Sn4Ag3Au in C2/m, monoclinic was studied in GGA-PBEsol, where its near-Fermi-level density of states (DOS, window half-width ≈ 0.2 eV) equals 0.362 states/eV per atom.
Within GGA-PBE, Al2Ga2Sc3LuO12 in R3, rhombohedral (uniaxial strain ∥ [0001]: +1.2%) (remark: without LO-TO splitting) is found to have a highest Γ-point phonon frequency of 679 cm-1.
ZrCaLi2O4 in P-3m1, trigonal was studied in SevenNet-l3i5 (machine-learned potential) (remark: doubtful: it includes the strain energy of another functional's geometry), where its enthalpy of formation equals -2.5 eV/atom.
Within GGA-PBE, PbSnCdCl6 in P312, trigonal (remark: doubtful: it includes the strain energy of another functional's geometry) is found to have an enthalpy of formation of -1.1 eV/atom.
Within HSE06@PBE, BiAgNCl in R3m, rhombohedral is found to have a theoretical minimum direct band gap of 2.121 eV.
Within rev-vdW-DF2, GaSc3Ge in Pm-3m, cubic is found to have a mean atomic volume of 25 Å³ per atom.
Within HSE06@PBE, TaAlBa2O6 in Fm-3m, cubic is found to have a theoretical band-gap energy of 5.4 eV.
Within rVV10, Pb2Ge2Se3Te3 in Cm, monoclinic is found to have a unit cell dimension a of 19.64 angstrom, a lattice parameter b of 4.207 angstrom, a unit cell dimension c of 7.390 angstrom, a ρ of 6.612 g/cm^3, a mean nearest-neighbor separation of 2.829 angstrom and a β (conventional cell) of 104.0 °.
ordered In0.25Ga0.75Sb in Amm2, orthorhombic was studied in PBE+D3, where its mean atomic volume equals 31 Å³ per atom.
VTiO3 in R-3, rhombohedral was studied in GGA-PBEsol (remark: not the ground state), where its net spin moment equals 0.3 Bohr magnetons per atom.
Zn3Cd2Se2Te3 in R3m, rhombohedral was studied in r²SCAN, where its mean atomic volume equals 29 Å³ per atom.
TaZr in P-3m1, trigonal was studied in PET-OMAD-S (machine-learned potential), where its enthalpy of formation equals 0.2 eV/atom.
AlInO3 in R32, rhombohedral was studied in SevenNet-l3i5 (machine-learned potential) (remark: without LO-TO splitting), where its highest Γ-point phonon frequency equals 672 cm-1.
Within MACE-MPA-0 (machine-learned potential), SnZrS4 in I-4, tetragonal (remark: doubtful: it relaxed to a cell whose proportions differ from the given one's by over 8%) is found to have a Hill shear modulus of 3.07 GPa, a Young's modulus E in the Hill approximation of 7.73 GPa, a stiffness matrix element C11 of 10.84 GPa, a stiffness matrix element C12 of -2.10 GPa, a stiffness matrix element C13 of 6.86 GPa and a stiffness matrix element C33 of 18.05 GPa.
W2NbCN2 in Cm, monoclinic (under biaxial strain of +1.5% in the (001) plane) was studied in GGA-PBE, where its near-Fermi-level density of states (DOS, window half-width ≈ 0.2 eV) equals 0.305 states/eV per atom.
TiH2Br2 in Cmmm, orthorhombic was studied in DFT-LDA, where its mean atomic volume equals 21 Å³ per atom.